First-principles data

Calculations on zirconium diselenide (ZrSe2) [P-3m1] with hybrid DFT (HSE06) yield a total magnetic moment per atom of 0.00 μB per atom.

Calculations on fluorite-type PtAl2 [Fm-3m] with DFT (r2SCAN) yield a ⟨γ⟩_Wulff of 1.39 J/m^2, a flatness of the Wulff construction of 1, an elongation of the equilibrium morphology of 1, a Wulff shape sphericity Ψ of 0.93 and an E_f of a 5 nm nanoparticle of -0.774 eV atom⁻¹.

With DFT (r2SCAN), we obtain for C-type aluminum metaphosphate an E_f of -2.55 eV atom⁻¹.

Calculations on MgPt2 [Fd-3m] with DFT (r2SCAN) yield a calculated band-gap energy of 0.00 eV.

Calculations on Ta2W6CoAl [P2/m] with DFT (r2SCAN) (remark: the magnetic order is undecided) yield a total magnetic moment per atom of 0.00 μB per atom.

With DFT (r2SCAN), we obtain for a (11-1) slab of Ca7Mn16BeAs16 [Cm] a surface formation energy of 0.59 J/m^2.

With DFT (r2SCAN), we obtain for Chevrel-phase PuMo6Se8 [R-3] (remark: the magnetic order is undecided) a largest atom-resolved magnetic moment of 4.93 μ_B, a magnetisation μ0M of 0.00 T, an absolute DOS spin polarization at EF of 0.00 % and a FM stabilisation energy against the most favourable competing order of -4 meV per magnetic atom.

With DFT (r2SCAN), we obtain for a (210) slab of platinum manganese (MnPt) [Pnma] a work function of 4.62 eV.